compound & symmetry & functional & real permittivity ε′ at 633 nm & ε2 at 633 nm \\
\hline
ordered BiSb0.5As0.5 & R-3m & r²SCAN+rVV10 & -43 & 7.0 \\
Sr3Hf2ZrAs6 & C2/m & DFT (r2SCAN) & 3.6 & 14 \\
Mg2RhSi & P63/mmc & DFT (r2SCAN) & 2.3 & 14 \\
YPt4In4 & P63/mmc & DFT (r2SCAN) & -5.3 & 17 \\
Ca3Ni4Si4 & Immm & DFT (r2SCAN) & -5.4 & 11 \\
Zr3S & Cmcm & DFT (r2SCAN) & 0.44 & 25 \\
BaPd8P4 & I4/m & DFT (r2SCAN) & -7.1 & 15 \\
Nb3V3B4 & Amm2 & DFT (r2SCAN) & 2.8 & 25 \\
CuAu4Al3 & I4/mmm & DFT (r2SCAN) & -16 & 24 \\
Ca2InGa2 & C2/m & DFT (r2SCAN) & -0.35 & 22 \\
La2Ir3PdAl4 & P-4m2 & DFT (r2SCAN) & 0.03 & 17 \\
RhAuBi2 & P-3m1 & DFT (r2SCAN) & -8.4 & 26 \\